Pd₆Y₂Sb₃ (P-62m) by r2SCAN meta-GGA → optical dielectric constant (real part, 633 nm) -2.4, imaginary relative permittivity (2nk) at 633 nm 18
In₆Sc₅La (Immm) by r2SCAN meta-GGA → optical dielectric constant (real part, 633 nm) -2.3, imaginary relative permittivity (2nk) at 633 nm 22
NiCuSe₂ (P-1) by r2SCAN meta-GGA → optical dielectric constant (real part, 633 nm) -4.1, imaginary relative permittivity (2nk) at 633 nm 11
Zn₄AuCu (C2/m) by r2SCAN meta-GGA → optical dielectric constant (real part, 633 nm) -22, imaginary relative permittivity (2nk) at 633 nm 11
ScBC (P6₃/mmc) by r2SCAN meta-GGA → optical dielectric constant (real part, 633 nm) -1.8, imaginary relative permittivity (2nk) at 633 nm 19
Sc2MnSi3 (P63/mmc) by r2SCAN meta-GGA → optical dielectric constant (real part, 633 nm) 9.4, imaginary relative permittivity (2nk) at 633 nm 17
Zn₅Ca (P6/mmm) by r2SCAN meta-GGA → optical dielectric constant (real part, 633 nm) -0.28, imaginary relative permittivity (2nk) at 633 nm 27
ordered Zn₃In₀.₂₅Ga₁.₇₅ (R-3m) by r2SCAN meta-GGA → optical dielectric constant (real part, 633 nm) -46, imaginary relative permittivity (2nk) at 633 nm 27
Ga₂Ag₈Cu (C2/m) by r2SCAN meta-GGA → optical dielectric constant (real part, 633 nm) -17, imaginary relative permittivity (2nk) at 633 nm 10
BiAl₂Ga₄ (C2/m) by r2SCAN meta-GGA → optical dielectric constant (real part, 633 nm) -45, imaginary relative permittivity (2nk) at 633 nm 29
Sr2PdIn7 (P-4m2) by r2SCAN meta-GGA → optical dielectric constant (real part, 633 nm) -4.4, imaginary relative permittivity (2nk) at 633 nm 26
GaCoSc₂C (P4/mmm) by r2SCAN meta-GGA → optical dielectric constant (real part, 633 nm) 2.7, imaginary relative permittivity (2nk) at 633 nm 20
SnPtRhSc (F-43m) by r2SCAN meta-GGA → optical dielectric constant (real part, 633 nm) 2.6, imaginary relative permittivity (2nk) at 633 nm 11
Mg5PtIn (P4/mmm) by r2SCAN meta-GGA → optical dielectric constant (real part, 633 nm) -11, imaginary relative permittivity (2nk) at 633 nm 21
UPTe (I4/mmm) by r2SCAN meta-GGA → optical dielectric constant (real part, 633 nm) 4.8, imaginary relative permittivity (2nk) at 633 nm 14
LaCu2Ge2 (I4/mmm) by r2SCAN meta-GGA → optical dielectric constant (real part, 633 nm) 2.2, imaginary relative permittivity (2nk) at 633 nm 15
Sn₂Ga₃NiY₃ (P-62m) by r2SCAN meta-GGA → optical dielectric constant (real part, 633 nm) 8.7, imaginary relative permittivity (2nk) at 633 nm 25
SrPt2GaSn (P21/m) by r2SCAN meta-GGA → optical dielectric constant (real part, 633 nm) -9.9, imaginary relative permittivity (2nk) at 633 nm 17
Ga₄Pt₃RhBa₂ (P-4m2) by r2SCAN meta-GGA → optical dielectric constant (real part, 633 nm) -7.4, imaginary relative permittivity (2nk) at 633 nm 15
A15 GaMo₃ by r2SCAN meta-GGA → optical dielectric constant (real part, 633 nm) 5.7, imaginary relative permittivity (2nk) at 633 nm 32
Ca6Pd2Si (P-62m) by r2SCAN meta-GGA → optical dielectric constant (real part, 633 nm) -3.3, imaginary relative permittivity (2nk) at 633 nm 15
Ag₂Mg₅La (Immm) by r2SCAN meta-GGA → optical dielectric constant (real part, 633 nm) -15, imaginary relative permittivity (2nk) at 633 nm 12
AlCuTm (P-62m) by r2SCAN meta-GGA → optical dielectric constant (real part, 633 nm) -2.0, imaginary relative permittivity (2nk) at 633 nm 18
Al₂Au₃Zr (P6₃/mmc) by r2SCAN meta-GGA → optical dielectric constant (real part, 633 nm) -2.7, imaginary relative permittivity (2nk) at 633 nm 18
PtSrP (P2₁3) by r2SCAN meta-GGA → optical dielectric constant (real part, 633 nm) 5.3, imaginary relative permittivity (2nk) at 633 nm 9.0
Sc4PdCu2In (R-3m) by r2SCAN meta-GGA → optical dielectric constant (real part, 633 nm) -0.11, imaginary relative permittivity (2nk) at 633 nm 11
BaAlAs2 (Immm) by r2SCAN+rVV10 → optical dielectric constant (real part, 633 nm) 6.6, imaginary relative permittivity (2nk) at 633 nm 5.0
TiCoRhIr (Pmmm) by r2SCAN meta-GGA → optical dielectric constant (real part, 633 nm) 13, imaginary relative permittivity (2nk) at 633 nm 37
Sc₅AsSe₄ (Immm) by r2SCAN meta-GGA → optical dielectric constant (real part, 633 nm) -0.54, imaginary relative permittivity (2nk) at 633 nm 2.6
Mn₅Cr₄V (P4/mmm) by r2SCAN meta-GGA → optical dielectric constant (real part, 633 nm) 5.8, imaginary relative permittivity (2nk) at 633 nm 13
ordered Hf₀.₅Zr₂.₅Si₂ (P4/m) by r2SCAN meta-GGA → optical dielectric constant (real part, 633 nm) 3.7, imaginary relative permittivity (2nk) at 633 nm 19
Y2Mg3Au9 (C222) by r2SCAN meta-GGA → optical dielectric constant (real part, 633 nm) -6.9, imaginary relative permittivity (2nk) at 633 nm 19